compound	symmetry	case	method	shortest Ga–Te bond length at peak stress among bonds present in the unstrained crystal [angstrom]	max. Ga-Te interatomic distance at max. stress (zero-strain neighbor list) [angstrom]	shortest Ga–As bond length at peak stress among bonds present in the unstrained crystal [angstrom]	max. Ga-As interatomic distance at max. stress (zero-strain neighbor list) [angstrom]
GaAs	F-43m	ordered alloy with Te on 1 of 8 As sites, neutral Ga8As7Te cell of symmetry F-43m, in tension along [111], other stresses relaxed	r²SCAN	2.7	3.18	2.44	2.91